According to PBE, zinc-blende GaP has a density of 4.007 g/cm³, a mean distance to the nearest neighbour of 2.384 Å, a lattice constant a of 5.506 Å and a mean distance from the P site to its 4 nearest neighbours of 2.384 Å. When it is measured, the density is 4130 kg/m³ (cubic -43m) and a = 5.45 Å (zincblende, table headed low temperature).
According to PBE, MnRu3 (P4/mmm) (remark: doubtful) has a density of states within about 0.2 eV of the Fermi level of 1.283 states/eV per atom and a mean Fermi velocity of 4.344 10⁵ m/s.
At the GFN1-xTB (tight binding) level, cubic TiS2 (Fd-3m) shows a lowest optical phonon at the zone centre (negative if imaginary) of 22.51 cm⁻¹.
According to PBEsol, TiAl3O6 (R3) has a net moment of 0.10 μB/atom.
According to PBE+D3(BJ), Sn2PtS6 (P-3m1) has a mean electron mass of 0.41 m_e.
At the AM05 level, Mg3ZnSe4 (P-43m) shows a hole mass (harmonic mean over directions) of 0.432 m_e, a shear modulus (Hill average) of 18.32 GPa, a Young's modulus (Hill average) of 49.09 GPa, an elastic constant C11 of 65.77 GPa and an elastic constant C12 of 43.67 GPa.
According to LAK, B2 AlIr (Pm-3m) (on the lattice of AlCu) has a mean Fermi velocity of 4.977 10⁵ m/s.
At the HSE03 level, CaFe2Si4O12 (C2) (remark: not the ground state; doubtful: differences from other cells or methods may come from unequal k-meshes, smearings or other settings) shows a largest spin moment on one atom of 4.087 μB.